Within rigid-ion Morse (force field), orthorhombic zinc zirconate (ZnZrO3) [Pnma, no. 62] is found to have a Hill shear modulus of 96.14 GPa, an E_Hill of 226.4 GPa, a Poisson's ratio (Hill) of 0.177, a polycrystalline longitudinal elastic wave velocity vl of 6.448 km/s, a polycrystalline transverse sound velocity of 4.038 km/s and an elastic Debye temperature θD of 586.2 K. tetragonal FLiSeSr [P4/nmm, no. 129] was studied in PET-MAD-S 1.6 (machine-learned potential), where its Hill shear modulus equals 26.22 GPa, its E_Hill equals 65.95 GPa, its C11 equals 101.3 GPa, its C12 equals 16.79 GPa, its C13 equals 33.57 GPa and its C33 equals 50.80 GPa. orthorhombic Cu3Mg [Pmmn, no. 59] was studied in PET-MAD-S 1.6 (machine-learned potential), where its Hill shear modulus equals 34.00 GPa, its E_Hill equals 90.95 GPa, its Poisson's ratio (Hill) equals 0.338, its polycrystalline longitudinal elastic wave velocity vl equals 4.499 km/s, its polycrystalline transverse sound velocity equals 2.228 km/s and its elastic Debye temperature θD equals 316.4 K. Within rVV10, monoclinic C14H8Se2 [P21/c, no. 14] is found to have a Hill shear modulus of 5.31 GPa, an E_Hill of 14.01 GPa and a Poisson's ratio (Hill) of 0.319. Within MACE-MPA-0 (machine-learned potential), FeGaAl [Pmmm] is found to have a Hill shear modulus of 67.54 GPa, an E_Hill of 168.2 GPa, a Poisson's ratio (Hill) of 0.245, a polycrystalline longitudinal elastic wave velocity vl of 6.004 km/s, a polycrystalline transverse sound velocity of 3.488 km/s and an elastic Debye temperature θD of 465.1 K. Within GGA-PBEsol, trigonal Cd3S2Te4Zn3 [P3m1, no. 156] is found to have a Hill shear modulus of 17.18 GPa, an E_Hill of 46.21 GPa, a C11 of 70.77 GPa, a C12 of 38.79 GPa, a C13 of 33.84 GPa and a C33 of 94.90 GPa. Within MACE-MPA-0 (machine-learned potential), orthorhombic Al6Ti5 [Cmmm, no. 65] is found to have a Hill shear modulus of 65.09 GPa, an E_Hill of 167.0 GPa, a Poisson's ratio (Hill) of 0.283, a polycrystalline longitudinal elastic wave velocity vl of 7.552 km/s, a polycrystalline transverse sound velocity of 4.157 km/s and an elastic Debye temperature θD of 546.5 K. Within PET-OMAD-S (machine-learned potential), monoclinic As3B2In2P [Cm, no. 8] is found to have a Hill shear modulus of 39.98 GPa, an E_Hill of 103.1 GPa, a Poisson's ratio (Hill) of 0.290, an empirical Vickers hardness estimate of 6.037 GPa, a polycrystalline longitudinal elastic wave velocity vl of 4.990 km/s and a polycrystalline transverse sound velocity of 2.714 km/s.